First-principles data

pristine (-111) facet of m-HfO2, surface O atom (bonded to 2 Hf, and to Si of the adsorbate; 0.1 Å above the adsorbate-free surface's top heavy atom) beside intact adsorbed Si2Cl6, surface concentration Γ = 0.76 nm⁻² by PBEsol ΔSCF on r²SCAN+rVV10 geometries (remark: its lab check passed, but had no case like this; at best metastable, as a reacted form is lower) -> E_B(O 1s) (adsorbate-free surface E_vac = 0, calibrated to one experimental line) 536.33 eV, ΔE_B(O 1s) relative to the substrate line 0.68 eV